Simulation summary

compound  symmetry  functional  remark  result
ScBa5S6  No. 12  r2SCAN+rVV10  -  interband ε2 at 0.5 eV 6.4; interband ε2 at 0.75 eV 1.4; interband ε2 at 1 eV 0.43; interband ε2 at 1.25 eV 0.91; interband ε2 at 1.5 eV 0.47; interband ε2 at 2 eV 0.20
In2Zr4CO  No. 164  r2SCAN  -  zz component of the In electric-field-gradient tensor in its principal axis system -24.3 ×10²¹ V/m²; indium electric field gradient (EFG) asymmetry parameter 0.00; In quadrupolar coupling constant CQ (absolute value) 453 MHz; highest NQR transition frequency for In 75.5 MHz; zz component of the C electric-field-gradient tensor in its principal axis system 0.24 ×10²¹ V/m²; carbon electric field gradient (EFG) asymmetry parameter 0.00
Ba2AgGa4Sn3  P-4m2  r2SCAN  -  mass density 6.46 g/cc
SnIrRhLaP  No. 129  HSE06  -  computed Eg^SOC 0.00 eV
Ag2TeS  P1  r2SCAN+rVV10 shifted to the HSE06 gap  -  refractive index n at 43° from [010] (λ = 589 nm) 3.37; principal index of refraction at λ = 589 nm with vibration direction 38° from c 3.87; RI at 589 nm (vibration direction 8° from a) 3.96
C15b Ni4MgY  -  r2SCAN  -  mean Bader basin volume V_Bader of Y 14.3 Å^3; mean Bader basin volume V_Bader of Mg 6.0 Å^3; mean Bader basin volume V_Bader of Ni 15.9 Å^3
ZnRb3Cl5  No. 140  HSE06  -  computed Eg^dir 5.81 eV; computed Eg^SOC 5.75 eV
Pu2N2F  No. 12  r2SCAN  -  average net Bader charge per Pu atom 2.00 e; average net Bader charge per N atom -1.57 e; average net Bader charge per F atom -0.86 e
Ta3RhS6  No. 182  HSE06  -  computed energy gap 0.00 eV
Ir4Y2GeSi3  No. 115  r2SCAN  -  number of 4p electrons per germanium atom in filled states 2.8; centroid of the occupied Ge 4p PDOS (EF = 0) -4.34 eV; number of 3p electrons per silicon atom in filled states 2.8; centroid of the occupied Si 3p PDOS (EF = 0) -4.35 eV
Li2GeAt4  No. 12  r2SCAN+rVV10  -  m* of holes at 11° from the a-axis 0.50 mₑ; hole eff. mass (b direction) 0.90 mₑ; mh* (11° from c*) 1.8 mₑ
TiMnSm2O6  No. 14  r2SCAN+U  -  zz component of the Mn electric-field-gradient tensor in its principal axis system 0.88 ×10²¹ V/m²; manganese electric field gradient (EFG) asymmetry parameter 0.91; Mn quadrupolar coupling constant CQ (absolute value) 7.01 MHz; highest NQR transition frequency for Mn 1.88 MHz; zz component of the Ti electric-field-gradient tensor in its principal axis system 1.33 ×10²¹ V/m²; titanium electric field gradient (EFG) asymmetry parameter 0.77
Co5Fe4  No. 139  r2SCAN  metallic, and in good metals electrons carry most of the heat  ratio of bulk modulus to shear modulus 1.77; longitudinal wave velocity 6.40 km/s; speed of sound (transverse waves) 3.64 km/s; average sound velocity 4.04 km/s; TD 536 K; amorphous limit of the lattice thermal conductivity 1.5 W/(m K)
InTiSc  No. 63  r2SCAN  -  product of resistivity and electron mean free path along the least favourable axis 52.5 ×10⁻¹⁶ Ω m²
ZnCuFe2  No. 35  r2SCAN  -  dNN(Fe–Fe) 2.48 angstrom; dNN(Cu–Cu) 2.51 angstrom; dNN(Zn–Zn) 2.51 angstrom
Sn2K2Se5  No. 15  r2SCAN+rVV10 shifted to the HSE06 gap  -  refractive index nb at 589 nm 2.87; index of refraction for 589 nm light polarized perpendicular to the bc-plane 2.96; refractive index along the c axis at 589 nm 3.45